TaMoS4 (P-6m2), +1% biaxial strain in the (0001) plane by PBE+D3(BJ) => electronic DOS in a window of about ±0.2 eV centered on the Fermi energy 0.393 states/eV per atom, strain energy 2.704 meV/atom, average of the two in-plane principal stresses (tension taken as positive) 2.580 GPa
hexagonal TiTaS2Te2 (#187) by PBE+D3(BJ) => E_form -0.83 eV per atom
orthorhombic Ge3Si3C2 (#25), (001) biaxial strain, ε = +1.2% by DFT (PBEsol) => a-axis lattice constant 3.458 angstrom, cell length b 3.621 angstrom, c-axis lattice parameter 20.22 angstrom, mass density 4.278 g cm⁻³, average nearest-neighbour interatomic distance 2.109 angstrom, shortest Ge nearest-neighbour distance 2.100 angstrom
RuNi (P-3m1) by DFT (PBE) => mass density 10.56 g cm⁻³, average nearest-neighbour interatomic distance 2.528 angstrom, a-axis lattice constant 2.667 angstrom, c-axis lattice parameter 8.156 angstrom, ⟨d_NN⟩ (Ni site, 12-fold coordination) 2.597 angstrom
CaAsTe3 (R-3) by PBE+D3(BJ) => stiffness matrix element C13 9.02 GPa, stiffness matrix element C33 11.75 GPa, stiffness matrix element C44 14.37 GPa, Poisson's ratio ν_H in the Hill approximation 0.208
VHfS4 (C2/m) by DFT (PBE) => electronic DOS in a window of about ±0.2 eV centered on the Fermi energy 0.475 states/eV per atom, spin polarization near E_F 92.69 %, maximum spin magnetic moment on a single atom 1.359 μ_B
trigonal Cd2OS (#156), (0001) biaxial strain, ε = +3.6% by DFT (PBEsol) => a-axis lattice constant 3.969 angstrom, c-axis lattice parameter 6.065 angstrom, mass density 5.477 g cm⁻³, average nearest-neighbour interatomic distance 2.291 angstrom, shortest Cd nearest-neighbour distance 2.182 angstrom, first-shell Cd bond distance (max.) 2.532 angstrom
hexagonal BiAg3 (#187) by PET-OMAD-S (machine-learned potential) => ΔE (vs. Pm-3m phase) 118.8 meV/atom